Q: What does RPBE give for WMo₂NbSe₈ [Pmm2, No. 25] (remark: doubtful: it includes the strain energy of another functional's geometry)?
A: The E_mix (ref. NbMo₃Se₈ and NbW₃Se₈, both Pmm2) is -0.402 meV atom⁻¹.